When the reaction Hf(MeCp)2Me(OMe) → C14H19HfO* + H* (by C-H scission; Hf(MeCp)2Me(OMe) = methoxo(methyl)bis(methylcyclopentadienyl)hafnium) on bare C54 TiSi<sub>2</sub>(001) surface (1.57 nm² surface unit cell) is calculated with RPBE//r2SCAN+rVV10 (remark: r2SCAN+rVV10 missed its lab check on barriers; a lower, reacted state exists; the saddle may be that of another motion; the slab has a lower form), the transition-state energy relative to the adsorbed state is 0.51 eV. When the reaction WOCl4 → WOCl4* (between the inhibitors) at a full inhibitor layer of butanethiol (bound by BuSH → C4H9S* + ½ H2; 6.1 per nm²), less one molecule per cell, on bare W(110) (1.48 nm² cell) is calculated with r2SCAN+rVV10 (remark: not checked against measurements; a lower path may exist; its electronic state is in doubt; the adsorbed precursor is ionized, so this holds only at about one per cell; the inhibitors move aside, over an unknown barrier; the reference layer relaxed to a lower form; the top may be a constrained point on the way into the layer), the transition-state energy relative to the adsorbed state is 0.35 eV.